Relaxed structures from a DFT study of a Si vacancy near the interface of SiO2 on Si0.75Ge0.25(110) strained to Si

They can include metastable forms and reference structures, such as a clean host or a free molecule. Learned potentials proposed many of the starting structures, and made any amorphous part.

A periodic cell (Ge24H6O73Si127, charge -1, net moment 1 μB), relaxed in r2SCAN:
230
Lattice="10.8886 0 0 0 11.5491 0 -0.1192 0.8476 31.2664" pbc="T T T"
Si 1.495 4.094 0.547
Si 1.5 0.325 0.61
Si 7.946 2.179 0.647
Si 7.988 6.102 0.605
Si 1.486 7.906 0.643
Si 2.868 6.031 0.684
Si 2.747 9.893 0.7
Si 2.894 2.215 0.792
Si 6.706 4.159 0.839
Si 6.719 8.05 0.825
Si 8.079 9.954 0.802
Si 6.642 0.238 0.868
Si 0.026 0.323 2.505
Si 9.518 2.225 2.461
Si 0.035 4.147 2.467
Si 9.514 6.053 2.452
Ge 0.043 7.974 2.566
Si 9.559 9.946 2.612
Si 4.044 6.063 2.717
Si 4.013 9.925 2.691
Si 5.369 0.27 2.798
Si 4.066 2.204 2.795
Ge 5.43 4.146 2.816
Ge 5.417 8.01 2.784
Si 1.272 0.301 4.542
Si 8.195 2.224 4.476
Si 1.315 4.191 4.5
Si 8.236 6.075 4.493
Si 6.819 0.319 4.626
Si 2.701 6.076 4.62
Si 1.331 7.974 4.611
Ge 2.679 9.931 4.639
Ge 8.22 9.931 4.604
Ge 2.647 2.232 4.66
Si 6.89 4.161 4.664
Si 6.854 7.975 4.661
Si 0.008 0.284 6.516
Ge 9.51 2.21 6.49
Ge 0.026 4.19 6.512
Si 4.121 6.082 6.525
Si 9.539 6.126 6.469
Si 5.504 0.297 6.573
Ge 4.121 2.248 6.602
Si 5.515 4.186 6.57
Si 0.021 8.017 6.56
Si 5.478 8.01 6.566
Si 4.125 9.938 6.565
Si 9.556 9.928 6.582
Ge 8.178 6.11 8.435
Ge 1.4 0.317 8.477
Si 6.846 0.313 8.501
Si 8.179 2.24 8.484
Si 2.761 2.268 8.55
Si 1.392 4.155 8.499
Si 6.825 4.152 8.509
Ge 2.776 6.098 8.511
Si 1.394 8.043 8.489
Si 6.801 8.054 8.514
Si 2.796 9.924 8.512
Si 8.202 9.945 8.505
Si 0.031 0.33 10.449
Si 9.554 2.25 10.408
Si 0.058 4.146 10.435
Ge 9.606 6.116 10.412
Si 0.084 8.072 10.448
Si 9.583 9.957 10.419
Ge 5.485 0.325 10.47
Si 4.082 2.257 10.485
Ge 5.483 4.184 10.488
Si 4.141 6.145 10.478
Si 5.5 8.043 10.472
Si 4.106 9.922 10.479
Si 6.873 0.353 12.427
Si 2.751 2.251 12.414
Si 8.224 2.279 12.354
Si 1.402 4.172 12.38
Si 6.853 4.168 12.446
Ge 2.764 6.13 12.432
Ge 8.218 6.12 12.409
Si 1.384 8.077 12.424
Si 6.823 8.059 12.416
Si 2.78 9.961 12.43
Ge 8.254 9.955 12.401
Si 1.414 11.868 12.372
Si 4.138 2.246 14.32
Ge 9.638 2.335 14.284
Si 9.615 6.127 14.342
Si 5.486 11.889 14.327
Si 5.49 4.16 14.37
Si 0.169 4.272 14.373
Ge 4.203 6.183 14.428
Si 0.07 8.032 14.383
Si 5.577 8.111 14.393
Si 9.566 9.919 14.406
Si 4.127 9.963 14.384
Ge 0.074 11.855 14.356
Si 1.71 4.317 16.236
Ge 8.099 6.186 16.185
Si 8.072 9.867 16.226
Si 6.843 11.857 16.239
Si 2.857 2.269 16.278
Ge 8.249 2.256 16.258
Si 6.822 4.183 16.297
Si 2.761 10.009 16.347
Si 1.433 11.935 16.324
Ge 1.431 8.017 16.397
Si 6.585 8.059 16.502
Si 3.086 6.262 16.56
Si 0.283 4.249 18.029
Si 9.558 5.95 18.02
Si 9.797 2.337 18.085
Si 9.443 9.96 18.099
Si 4.2 2.272 18.213
Si 10.719 7.985 18.227
Si -0.002 11.81 18.203
Si 5.513 11.845 18.174
Si 5.591 4.174 18.331
Si 3.959 10.124 18.365
Si 4.471 6.206 18.763
O 8.671 5.458 19.347
H 3.274 2.234 19.389
O 8.853 2.698 19.387
O 1.054 4.388 19.503
O 8.592 10.055 19.517
O 6.478 11.686 19.501
O 6.555 3.912 19.653
O 3.166 5.981 19.721
O 3.107 10.497 19.746
O 0.762 11.624 19.658
O 5.455 7.125 19.78
Si 8.135 4.04 19.927
Si 7.361 10.647 20.361
Si 1.895 5.361 20.482
Si 0.289 7.958 20.508
Si 1.729 10.712 20.578
O 6.5 9.363 20.875
O 0.994 6.581 21.034
O 1.14 9.263 20.967
Si 5.813 7.917 21.155
H 9.863 8.03 21.177
O 8.449 4.004 21.485
O 7.939 11.567 21.566
O 2.387 4.496 21.75
O 4.436 8.194 21.983
O 1.871 11.469 21.991
O 6.762 7.079 22.231
O 4.883 3.956 22.544
O 3.04 2.082 22.643
Si 3.291 3.672 22.766
O 6.535 1.953 22.888
Si 8.725 4.571 22.937
O 9.07 6.161 22.933
Si 7.606 0.745 22.961
Si 2.016 0.966 23.2
Si 7.917 7.211 23.391
Si 6.04 3.353 23.52
O 8.208 8.815 23.539
O 8.958 1.289 23.648
O 9.955 3.759 23.577
Si 4.304 8.309 23.585
O 0.642 1.671 23.685
O 7.322 4.318 23.733
O 6.916 11.165 23.871
O 3.048 9.222 23.994
Si 10.127 2.263 24.181
O 4.043 6.829 24.213
O 5.664 8.926 24.224
O 2.917 4.04 24.31
Si 7.094 9.663 24.389
O 2.615 11.748 24.502
H 0.283 9.202 24.822
O 0.69 10.063 24.936
O 5.335 3.207 24.988
O 7.751 6.802 24.989
Si 2.298 10.24 25.005
Si 3.919 3.763 25.559
O 9.996 2.432 25.797
Si 3.581 6.648 25.757
O 1.971 6.859 25.878
O 7.513 9.803 25.949
O 10.245 7.12 26.073
Si 8.756 6.446 26.222
O 9.021 4.848 26.309
O 4.049 5.199 26.312
O 3.304 2.654 26.544
O 2.83 10 26.523
H 6.684 12.181 26.46
O 4.322 7.813 26.587
Si 9.4 3.403 26.945
Si 0.744 7.002 26.916
Si 6.75 10.817 26.981
O 5.275 10.241 27.216
Si 4.033 9.241 27.291
O 8.068 2.786 27.635
O 8.101 7.025 27.582
O 1.371 1.304 27.78
O 0.973 8.294 27.849
O 0.76 5.763 27.927
Si 2.642 2.281 27.955
O 10.437 3.548 28.19
O 7.482 10.827 28.423
O 9.863 12.016 28.535
O 2.139 3.644 28.683
O 9.681 9.412 28.727
Si 0.735 4.439 28.825
O 3.709 1.496 28.89
O 7.381 4.963 28.926
O 3.815 8.856 28.854
Si 0.538 12.115 28.948
Si 7.425 3.365 29.003
Si 7.42 6.563 28.966
Si 0.362 9.17 29.044
O 5.896 2.872 29.089
O 5.914 7.156 29.064
O 1.114 10.606 29.103
Si 8.931 10.802 29.086
Si 4.783 2.088 29.943
Si 4.761 7.986 29.85
O 8.294 2.917 30.308
O 8.32 7.008 30.255
O 0.667 1.323 30.379
O 0.517 4.818 30.385
O 0.514 8.504 30.507
O 3.804 6.964 30.668
O 8.854 10.928 30.689
O 5.518 0.938 30.807
O 5.516 9.011 30.845
H 3.568 10.764 30.823
O 3.989 3.092 30.929
H 5.609 5.038 30.991

A periodic cell (Ge24H6O73Si127, charge -1, net moment 1 μB), relaxed in r2SCAN:
230
Lattice="10.8886 0 0 0 11.5491 0 -0.1192 0.8476 31.2664" pbc="T T T"
Si 1.506 0.307 0.59
Si 1.494 4.06 0.551
Si 7.98 6.081 0.649
Si 1.477 7.888 0.622
Si 7.942 2.162 0.664
Si 2.856 6.004 0.667
Si 2.744 9.87 0.68
Si 2.896 2.189 0.802
Si 6.694 4.137 0.838
Si 6.727 8.043 0.825
Si 8.096 9.945 0.796
Si 6.648 0.217 0.88
Si 0.021 0.301 2.478
Si 9.517 2.203 2.454
Si 0.027 4.125 2.456
Si 9.516 6.035 2.461
Ge 0.042 7.956 2.549
Si 9.559 9.925 2.607
Si 4.028 6.054 2.695
Si 4 9.907 2.674
Si 5.358 0.247 2.793
Si 4.06 2.181 2.796
Ge 5.402 4.131 2.791
Ge 5.407 8 2.769
Si 8.178 2.204 4.449
Si 1.257 0.281 4.515
Si 1.304 4.173 4.478
Si 8.22 6.059 4.478
Si 6.808 0.299 4.61
Ge 2.626 2.211 4.643
Si 6.876 4.143 4.619
Si 2.682 6.063 4.586
Si 1.318 7.96 4.59
Si 6.841 7.958 4.641
Ge 2.663 9.915 4.615
Ge 8.205 9.913 4.585
Si 9.521 6.112 6.445
Si -0.014 0.265 6.481
Si 5.481 0.28 6.546
Ge 9.492 2.19 6.453
Ge 0.001 4.172 6.477
Si 5.493 4.168 6.504
Si 4.105 6.067 6.47
Si -0.004 8.005 6.526
Si 5.458 7.995 6.534
Si 4.107 9.922 6.535
Ge 4.102 2.231 6.573
Si 9.535 9.912 6.558
Ge 1.375 0.296 8.439
Si 8.154 2.22 8.434
Si 6.81 4.136 8.419
Ge 2.741 6.085 8.429
Ge 8.153 6.101 8.397
Si 1.367 8.033 8.446
Si 6.818 0.297 8.468
Si 2.732 2.248 8.511
Si 1.366 4.138 8.454
Si 6.774 8.043 8.479
Si 2.769 9.908 8.472
Si 8.172 9.933 8.472
Si 9.533 2.221 10.348
Si 0.004 0.308 10.407
Ge 5.451 0.3 10.43
Si 4.058 2.24 10.433
Si 0.016 4.13 10.376
Ge 5.447 4.172 10.354
Si 4.112 6.133 10.365
Ge 9.579 6.113 10.369
Si 5.463 8.036 10.425
Si 0.049 8.072 10.399
Si 4.065 9.91 10.441
Si 9.541 9.945 10.386
Si 8.173 2.23 12.261
Si 6.85 4.14 12.254
Si 1.357 4.158 12.309
Ge 2.701 6.129 12.27
Si 1.376 11.871 12.338
Si 2.715 2.243 12.352
Ge 8.174 6.122 12.351
Si 6.763 8.049 12.385
Si 1.354 8.085 12.364
Ge 8.229 9.924 12.384
Si 2.749 9.968 12.399
Si 6.829 11.867 12.388
Si 5.465 4.147 14.099
Ge 9.522 2.307 14.218
Si 0.028 4.222 14.244
Ge 4.158 6.143 14.194
Si 4.085 2.247 14.26
Si 9.575 6.144 14.283
Ge 0.036 11.872 14.332
Si 5.456 11.903 14.302
Si 0.104 7.998 14.361
Si 5.516 8.108 14.376
Si 9.585 9.908 14.378
Si 4.082 9.983 14.368
Si 6.725 4.3 16.025
Si 1.451 4.12 16.114
Ge 8.076 6.26 16.132
Si 2.797 2.203 16.241
Ge 8.157 2.374 16.219
Si 2.997 5.853 16.241
Si 8.087 9.939 16.177
Si 6.828 11.92 16.218
Si 2.716 9.991 16.342
Ge 1.54 7.895 16.374
Si 1.328 11.915 16.355
Si 6.578 8.165 16.471
Si 4.881 4.764 17.42
Si 9.54 6.078 18.005
Si 4.228 2.529 18.122
Si 0.276 4.353 18.115
Si 9.44 10.028 18.08
Si 9.555 2.57 18.191
Si 10.778 8.055 18.156
Si 5.497 11.995 18.156
Si 3.905 10.297 18.345
Si 10.728 11.99 18.271
O 5.526 5.926 18.416
O 8.313 3.069 19.218
H 3.323 2.498 19.313
O 8.551 5.785 19.321
O 1.393 4.574 19.356
O 8.566 10.01 19.491
O 6.44 11.644 19.478
O 3 10.693 19.686
O 0.641 11.814 19.713
Si 5.405 5.883 20.025
Si 8.032 4.436 20.052
O 3.842 5.465 20.238
Si 7.326 10.596 20.329
Si 0.523 7.936 20.396
O 6.473 4.689 20.451
Si 2.252 5.323 20.518
Si 1.64 10.853 20.552
O 1.635 6.791 20.76
O 6.528 9.264 20.854
O 1.055 9.39 20.878
H 10.203 7.643 21.192
Si 5.899 7.835 21.331
O 8.918 4.237 21.386
O 7.881 11.52 21.549
O 2.204 4.444 21.888
O 1.821 11.513 22.009
O 4.494 8.229 22.075
O 6.819 7.133 22.507
O 4.801 3.978 22.558
O 3.036 2.071 22.748
O 6.51 1.974 22.804
Si 7.584 0.765 22.918
Si 3.225 3.668 22.853
Si 8.852 4.655 22.926
O 9.171 6.246 23.101
Si 1.988 0.957 23.255
Si 6.046 3.394 23.433
O 8.945 1.355 23.545
O 7.352 4.349 23.495
Si 8.006 7.261 23.601
O 0.624 1.673 23.741
O 9.977 3.799 23.685
Si 4.337 8.339 23.675
O 8.266 8.868 23.749
O 6.944 11.227 23.912
O 3.032 9.193 24.054
Si 10.101 2.268 24.199
O 4.116 6.842 24.279
O 5.664 9.02 24.323
O 2.942 4.048 24.41
Si 7.101 9.746 24.494
O 2.575 11.712 24.543
H 0.255 9.16 24.936
O 5.434 3.276 24.952
O 0.67 10.022 25.008
O 7.767 6.779 25.145
Si 2.275 10.208 25.063
Si 4.022 3.772 25.596
O 9.928 2.353 25.816
Si 3.655 6.643 25.822
O 2.043 6.827 25.952
O 10.301 7.061 26.091
O 7.478 9.926 26.057
Si 8.818 6.401 26.322
O 9.044 4.801 26.373
O 4.152 5.199 26.368
O 3.459 2.628 26.578
O 4.379 7.831 26.634
O 2.833 9.982 26.573
H 6.532 12.263 26.553
Si 9.403 3.341 26.982
Si 0.788 6.964 26.955
Si 6.687 10.911 27.087
Si 4.031 9.236 27.358
O 5.252 10.263 27.371
O 1.429 1.283 27.738
O 8.067 2.748 27.676
O 8.212 7.009 27.685
Si 2.704 2.253 27.944
O 0.958 8.273 27.871
O 0.771 5.728 27.966
O 10.478 3.475 28.191
O 7.476 10.957 28.496
O 9.899 12.046 28.522
O 2.181 3.618 28.654
O 9.662 9.454 28.71
Si 0.763 4.381 28.829
O 3.724 1.452 28.916
O 7.389 4.942 28.945
O 3.782 8.793 28.9
Si 0.58 12.117 28.915
Si 7.423 3.344 29.032
Si 7.452 6.539 29.021
Si 0.337 9.177 29.039
O 5.893 2.859 29.111
O 5.946 7.143 29.082
O 1.121 10.597 29.082
Si 8.949 10.858 29.098
Si 4.771 7.943 29.871
Si 4.789 2.063 29.964
O 0.721 1.331 30.34
O 8.298 2.896 30.33
O 8.343 6.972 30.313
O 0.53 4.743 30.388
O 0.469 8.517 30.505
O 3.832 6.903 30.684
O 8.907 10.959 30.706
O 5.525 0.913 30.821
H 3.567 10.744 30.805
O 3.991 3.072 30.939
O 5.514 8.99 30.851
H 5.63 5.019 30.964

A periodic cell (Ge24H6O73Si127, charge -1, net moment 1 μB), relaxed in r2SCAN:
230
Lattice="10.8886 0 0 0 11.5491 0 -0.1192 0.8476 31.2664" pbc="T T T"
Si 1.511 0.319 0.599
Si 1.505 4.079 0.557
Si 7.987 6.09 0.641
Si 1.478 7.901 0.63
Si 7.946 2.172 0.663
Si 2.863 6.023 0.674
Si 2.747 9.881 0.687
Si 2.902 2.202 0.803
Si 6.7 4.148 0.841
Si 6.732 8.05 0.83
Si 8.098 9.953 0.798
Si 6.652 0.227 0.883
Si 0.027 0.307 2.487
Si 9.522 2.208 2.457
Si 0.033 4.13 2.461
Si 9.52 6.038 2.46
Ge 0.046 7.96 2.558
Si 9.565 9.93 2.608
Si 4.036 6.06 2.701
Si 4.006 9.911 2.68
Si 5.362 0.253 2.797
Si 4.065 2.187 2.799
Ge 5.41 4.136 2.799
Ge 5.414 8.004 2.776
Si 1.264 0.281 4.523
Si 8.184 2.204 4.455
Si 1.31 4.174 4.484
Si 8.227 6.058 4.481
Si 6.813 0.298 4.614
Ge 2.633 2.211 4.648
Si 6.881 4.143 4.631
Si 2.69 6.062 4.594
Si 1.324 7.959 4.599
Si 6.848 7.958 4.648
Ge 2.67 9.914 4.623
Ge 8.212 9.913 4.589
Si 9.527 6.106 6.449
Si -0.007 0.26 6.49
Ge 9.498 2.185 6.461
Ge 0.008 4.167 6.483
Si 5.5 4.162 6.521
Si 4.112 6.061 6.481
Si 0.003 7.998 6.536
Si 5.465 7.99 6.543
Si 4.113 9.916 6.544
Si 5.489 0.273 6.552
Ge 4.109 2.224 6.579
Si 9.542 9.906 6.564
Ge 1.381 0.286 8.449
Si 8.16 2.209 8.443
Si 6.814 4.125 8.442
Ge 2.75 6.074 8.444
Ge 8.158 6.089 8.402
Si 6.827 0.286 8.474
Si 2.74 2.237 8.517
Si 1.374 4.127 8.46
Si 1.374 8.021 8.457
Si 6.781 8.033 8.49
Si 2.776 9.897 8.482
Si 8.181 9.921 8.48
Si 0.01 0.292 10.419
Ge 5.461 0.285 10.436
Si 4.065 2.222 10.441
Si 9.538 2.207 10.358
Si 0.024 4.114 10.382
Ge 5.454 4.156 10.386
Si 4.118 6.117 10.385
Ge 9.587 6.096 10.371
Si 5.468 8.021 10.437
Si 0.058 8.054 10.411
Si 9.549 9.928 10.397
Si 4.072 9.897 10.452
Si 8.179 2.215 12.274
Si 1.367 4.135 12.312
Si 6.852 4.123 12.298
Ge 2.71 6.106 12.294
Si 2.724 2.221 12.359
Ge 8.184 6.101 12.352
Si 6.769 8.025 12.394
Si 1.365 8.065 12.378
Si 2.757 9.948 12.412
Ge 8.233 9.899 12.392
Si 1.377 11.848 12.354
Si 6.838 11.847 12.394
Ge 9.529 2.294 14.229
Si 5.478 4.129 14.165
Ge 4.164 6.118 14.225
Si 4.095 2.223 14.266
Si 0.052 4.201 14.251
Si 9.602 6.12 14.269
Ge 0.015 11.837 14.336
Si 5.459 11.875 14.301
Si 0.121 7.979 14.377
Si 5.525 8.074 14.385
Si 9.573 9.87 14.395
Si 4.092 9.952 14.381
Si 1.48 4.103 16.122
Si 6.737 4.307 16.106
Ge 8.116 6.238 16.113
Si 2.776 2.157 16.218
Ge 8.155 2.348 16.225
Si 8.065 9.887 16.202
Si 6.834 11.888 16.208
Si 3.033 5.843 16.293
Si 1.325 11.869 16.343
Ge 1.546 7.873 16.408
Si 2.732 9.965 16.363
Si 6.57 8.084 16.491
Si 4.891 4.74 17.516
Si 9.546 6.03 17.996
Si 4.21 2.484 18.063
Si 0.264 4.299 18.096
Si 9.43 10 18.093
Si 5.516 12.002 18.143
Si 9.578 2.499 18.171
Si 10.762 8.022 18.179
Si 10.747 11.938 18.256
Si 3.926 10.307 18.364
O 8.363 2.957 19.232
H 3.341 2.479 19.281
O 8.525 5.682 19.267
O 1.331 4.5 19.374
O 8.561 10.039 19.509
O 6.475 11.73 19.467
Si 5.282 5.559 19.63
O 3.039 10.719 19.711
O 0.65 11.764 19.701
Si 8.002 4.339 20.003
O 5.757 7.075 20.033
O 3.775 5.387 20.213
O 6.408 4.526 20.264
Si 7.371 10.72 20.349
Si 0.524 7.923 20.41
Si 2.196 5.263 20.517
Si 1.663 10.838 20.56
O 1.587 6.733 20.762
O 1.126 9.354 20.875
O 6.544 9.47 20.992
H 10.199 7.689 21.218
Si 5.947 8.008 21.331
O 8.814 4.206 21.387
O 7.975 11.681 21.514
O 2.162 4.408 21.9
O 1.8 11.511 22.016
O 4.516 8.255 22.065
O 6.849 7.189 22.431
O 4.781 3.992 22.562
O 6.523 2.025 22.821
O 3.046 2.058 22.755
Si 7.6 0.82 22.92
Si 3.21 3.66 22.858
Si 8.81 4.67 22.913
O 9.165 6.256 23.058
Si 1.974 0.963 23.255
Si 6.026 3.432 23.448
O 7.315 4.412 23.516
O 8.929 1.366 23.642
Si 8.015 7.29 23.555
O 0.616 1.706 23.718
O 9.942 3.816 23.666
Si 4.354 8.351 23.664
O 8.288 8.893 23.715
O 6.917 11.224 23.816
O 3.06 9.22 24.049
Si 10.106 2.303 24.214
O 4.114 6.856 24.268
O 5.692 9.008 24.317
O 2.918 4.044 24.413
Si 7.116 9.77 24.45
O 2.541 11.722 24.554
H 0.272 9.122 24.912
O 5.415 3.301 24.964
O 0.674 9.989 25
O 7.781 6.814 25.106
Si 2.274 10.209 25.06
Si 3.998 3.786 25.602
O 9.985 2.412 25.833
Si 3.644 6.664 25.81
O 2.033 6.87 25.931
O 7.505 9.99 26.004
O 10.297 7.092 26.096
Si 8.81 6.434 26.303
O 9.038 4.834 26.37
O 4.119 5.218 26.365
H 6.524 0.749 26.538
O 3.448 2.644 26.589
O 4.376 7.84 26.629
O 2.833 9.993 26.572
Si 9.414 3.382 26.989
Si 0.789 6.99 26.951
Si 6.696 10.94 27.053
Si 4.041 9.252 27.346
O 5.27 10.269 27.325
O 8.078 2.771 27.669
O 8.185 7.033 27.663
O 1.423 1.301 27.753
O 0.799 5.743 27.948
O 0.963 8.288 27.882
Si 2.7 2.267 27.958
O 10.47 3.52 28.214
O 7.48 10.971 28.466
O 9.896 12.061 28.527
O 2.18 3.63 28.674
O 9.662 9.466 28.71
Si 0.772 4.413 28.836
O 3.724 1.463 28.923
O 7.388 4.957 28.94
O 3.801 8.827 28.894
Si 0.575 12.131 28.927
Si 7.427 3.359 29.027
Si 7.447 6.555 29.011
Si 0.336 9.191 29.047
O 5.899 2.866 29.107
O 5.941 7.155 29.083
O 1.118 10.612 29.094
Si 8.943 10.87 29.089
Si 4.774 7.966 29.87
Si 4.796 2.073 29.965
O 8.299 2.91 30.328
O 8.343 6.986 30.301
O 0.713 1.342 30.355
O 0.541 4.788 30.392
O 0.466 8.532 30.515
O 3.827 6.931 30.681
O 8.889 10.968 30.697
O 5.532 0.922 30.821
H 3.571 10.752 30.813
O 4.001 3.082 30.944
O 5.522 9.004 30.856
H 5.629 5.03 30.973

A periodic cell (Ge24H6O73Si127), relaxed in r2SCAN:
230
Lattice="10.8886 0 0 0 11.5491 0 -0.1192 0.8476 31.2664" pbc="T T T"
Si 1.512 0.316 0.627
Si 7.934 2.147 0.591
Si 1.478 4.082 0.562
Si 7.967 6.079 0.56
Si 1.477 7.89 0.568
Si 2.84 6.007 0.702
Si 2.739 9.87 0.688
Si 6.603 0.215 0.782
Si 2.894 2.209 0.778
Si 6.698 4.126 0.797
Si 6.705 8.019 0.822
Si 8.055 9.934 0.779
Si 9.49 2.154 2.435
Si 9.494 5.993 2.416
Si 0.009 0.261 2.5
Si 0.003 4.079 2.457
Ge 0.017 7.921 2.502
Si 9.527 9.891 2.602
Si 5.362 0.211 2.748
Si 4.038 6.013 2.713
Si 3.999 9.867 2.683
Si 4.069 2.153 2.775
Ge 5.429 4.095 2.786
Ge 5.409 7.959 2.788
Si 1.256 0.212 4.537
Si 8.174 2.129 4.455
Si 1.296 4.098 4.479
Si 8.223 5.99 4.471
Si 6.796 0.226 4.596
Ge 2.635 2.142 4.635
Si 6.879 4.073 4.641
Si 2.677 5.989 4.596
Si 1.305 7.888 4.566
Ge 2.661 9.841 4.631
Ge 8.204 9.845 4.603
Si 6.842 7.888 4.664
Ge 9.489 2.086 6.472
Ge 0.004 4.067 6.488
Si 5.497 4.064 6.543
Si 4.102 5.962 6.492
Si 9.524 6.01 6.451
Si 0.004 7.901 6.532
Si -0.006 11.714 6.515
Si 5.48 11.721 6.55
Ge 4.102 2.125 6.584
Si 5.459 7.889 6.567
Si 4.102 9.813 6.567
Si 9.54 9.81 6.583
Ge 8.16 5.96 8.421
Si 2.742 2.115 8.537
Si 8.157 2.08 8.467
Si 1.37 4 8.468
Si 6.808 3.997 8.484
Ge 2.753 5.945 8.463
Si 1.374 7.895 8.47
Si 6.783 7.904 8.521
Si 2.779 9.77 8.526
Si 8.182 9.796 8.511
Ge 1.383 11.711 8.484
Si 6.819 11.708 8.484
Si 9.531 2.051 10.396
Si 0.023 3.953 10.392
Ge 9.592 5.94 10.398
Si 4.124 5.96 10.412
Si 0.062 7.902 10.437
Si 9.554 9.778 10.437
Si 4.053 2.069 10.479
Ge 5.467 3.994 10.464
Si 5.48 7.863 10.484
Si 4.083 9.737 10.51
Si 0.017 11.687 10.464
Ge 5.458 11.689 10.459
Si 1.363 3.947 12.322
Ge 2.702 5.917 12.308
Si 2.717 2.027 12.415
Si 8.212 2.033 12.351
Si 6.859 3.945 12.411
Ge 8.204 5.915 12.4
Si 1.356 7.89 12.421
Si 6.812 7.85 12.435
Ge 8.228 9.754 12.437
Si 1.386 11.627 12.408
Si 6.833 11.685 12.422
Si 2.782 9.75 12.494
Ge 4.152 5.916 14.241
Si 4.12 2.012 14.313
Ge 9.639 2.021 14.278
Si 5.487 3.917 14.311
Si 0.079 3.998 14.274
Si 9.612 5.918 14.328
Si 5.479 11.662 14.347
Si 0.049 7.843 14.397
Si 5.501 7.85 14.387
Ge 0.1 11.543 14.446
Si 4.113 9.741 14.503
Si 9.472 9.661 14.497
Si 1.569 3.977 16.094
Si 6.882 3.867 16.198
Si 2.848 5.928 16.203
Ge 8.152 5.872 16.213
Si 2.84 2.014 16.273
Ge 8.323 1.982 16.29
Si 6.812 11.632 16.28
Ge 1.404 7.854 16.419
Si 7.969 9.604 16.412
Si 1.511 11.623 16.432
Si 6.513 7.609 16.498
Si 2.946 9.697 16.643
Si 4.441 5.989 17.927
Si 0.348 4.194 18.011
Si 5.613 3.962 18.143
Si 9.597 5.861 18.084
Si 4.181 2.097 18.21
Si 9.829 2.278 18.176
Si 9.413 9.884 18.25
Si 10.717 7.912 18.285
Si 0.026 11.728 18.282
Si 5.601 11.748 18.291
Si 4.266 9.875 18.88
O 1.412 4.521 19.246
O 3.57 6.137 19.339
H 3.287 2.147 19.405
O 8.818 2.682 19.414
O 8.718 5.413 19.418
O 6.512 3.97 19.527
O 6.746 11.929 19.47
O 5.132 8.666 19.699
O 8.602 10.042 19.701
O 0.851 11.602 19.702
Si 8.072 4.017 19.94
O 3.204 10.48 19.971
Si 2.327 5.482 20.18
Si 0.474 7.912 20.528
Si 7.556 10.985 20.502
Si 1.777 10.738 20.707
O 1.486 6.681 20.844
O 1.122 9.308 21.033
H 10.126 7.721 21.296
Si 5.686 8.669 21.272
O 6.547 10.034 21.339
O 2.814 4.574 21.409
O 8.252 3.982 21.522
O 8.256 11.965 21.573
O 6.605 7.517 22.078
O 4.332 8.747 22.147
O 1.871 11.547 22.093
O 3.156 2.178 22.499
O 5.072 4.039 22.529
Si 3.476 3.763 22.604
O 8.822 6.287 22.72
Si 8.661 4.681 22.901
Si 7.802 0.951 23.03
O 6.609 2.03 22.987
Si 2.108 1.154 23.193
Si 7.775 7.394 23.276
O 10.016 4.016 23.468
O 8.215 8.939 23.537
O 0.775 1.968 23.621
Si 6.113 3.425 23.607
O 9.095 1.551 23.751
Si 4.271 8.64 23.756
O 7.394 4.372 23.869
O 7.166 11.316 23.886
O 2.973 4.173 24.104
Si 10.274 2.559 24.16
O 4.008 7.093 24.191
O 5.682 9.196 24.349
O 3.011 9.478 24.278
Si 7.182 9.827 24.438
O 2.713 12.033 24.546
O 7.652 6.919 24.877
O 5.3 3.3 25.013
O 0.74 10.541 25.249
Si 2.355 10.606 25.235
Si 3.852 3.894 25.452
Si 3.439 6.778 25.682
O 1.816 6.864 25.743
H 0.284 9.835 25.711
O 10.186 2.751 25.769
O 7.606 9.943 25.999
O 10.122 7.254 26.058
O 3.964 5.334 26.189
Si 8.627 6.581 26.151
O 8.925 4.992 26.268
O 3.147 2.827 26.423
H 6.402 12.142 26.516
O 4.055 7.928 26.613
O 2.979 10.378 26.721
Si 0.654 7.116 26.836
Si 9.409 3.588 26.914
Si 6.736 10.827 27.068
Si 3.988 9.318 27.42
O 5.425 9.999 27.44
O 7.936 7.128 27.509
O 8.11 2.854 27.564
O 0.963 8.487 27.649
O 1.332 1.448 27.775
Si 2.594 2.446 27.881
O 0.714 5.983 27.971
O 10.389 3.763 28.193
O 7.518 10.993 28.467
O 2.112 3.812 28.62
O 9.88 12.115 28.578
O 9.709 9.505 28.678
O 3.706 1.65 28.757
Si 0.717 4.614 28.815
Si 7.453 3.399 28.947
O 7.403 5.001 28.875
Si 7.348 6.601 28.916
Si 0.56 12.211 28.949
O 5.82 7.13 29.049
O 3.701 8.853 28.951
Si 0.401 9.261 28.955
O 5.922 2.916 29.051
O 1.142 10.698 29.064
Si 8.969 10.882 29.107
Si 4.772 2.146 29.867
Si 4.697 7.955 29.877
O 8.256 7.057 30.2
O 8.305 2.929 30.258
O 0.703 1.377 30.395
O 0.514 4.905 30.392
O 0.596 8.51 30.372
O 5.47 0.958 30.721
O 3.779 6.9 30.691
O 8.907 10.911 30.716
H 3.579 10.767 30.828
O 3.962 3.107 30.886
O 5.477 8.969 30.865
H 5.595 5.002 30.957
